crystal & symmetry & theory & result & experiment \\
\hline
Cd$_{4}$Te$_{2}$SeS & I$\bar{4}$, no. 82 & HSE & calculated smallest valence-to-conduction band separation at the same k-point 1.55 eV; calculated fundamental gap including spin–orbit effects 1.37 eV & - \\
MoP & P-6m2 & r²SCAN & crystal density 7.31 g cm⁻³; energy relative to the most stable decomposition products -114 meV atom⁻¹; energy of cohesion 5.21 eV per atom; Fermi-level density of states 0.37 per eV per atom & density 7.34 g/cm³ (hexagonal, 298 K) \\
CsLaTa$_{2}$O$_{7}$ & Pmc2$_{1}$, no. 26 & HSE & calculated band-gap energy 4.15 eV & - \\
(0001)-oriented NiGaSi surface & R$\bar{3}$m, no. 166 & RPBE & DFT (RPBE) adsorption energy for H* 0.07 eV & - \\
Mn$_{4}$Fe$_{8}$Ru$_{2}$Si$_{4}$Bi$_{5}$ & Cmmm, no. 65 & r²SCAN & area-weighted mean surface energy from the Wulff construction 0.70 J/m2; relative area of the most exposed facet family in the Wulff construction 40 %; flatness of the crystal's equilibrium form 1.29; equilibrium crystal shape (ECS) elongation 1.52; equilibrium crystal shape (ECS) sphericity Ψ 0.86; formation energy of a 5 nm nanoparticle 0.143 eV per atom & - \\
CdSn$_{4}$Te$_{5}$ & I4/m, no. 87 & r²SCAN+rVV10 & magnetization M 0.00 Bohr magnetons per atom & - \\
Co3Al4 & Ia-3d & r²SCAN & crystal density 5.33 g cm⁻³; energy relative to the most stable decomposition products 73 meV atom⁻¹; energy of cohesion 4.50 eV per atom; Fermi-level density of states 0.57 per eV per atom & - \\
K$_{2}$InGaTe$_{4}$ & I$\bar{4}$2m, no. 121 & HSE & calculated smallest valence-to-conduction band separation at the same k-point 1.80 eV; calculated fundamental gap including spin–orbit effects 1.37 eV & - \\